## Zn transport along the (11-21)/[1-100] symmetric tilt grain boundary in hexagonal close-packed Ru
RPBE results
remark: the same calculation in r2SCAN missed its lab check
Zn_Ru–V_Ru pair migration barrier along [1-100]: 1.35 eV
Zn_Ru–V_Ru pair migration barrier along [11-2-6]: 1.35 eV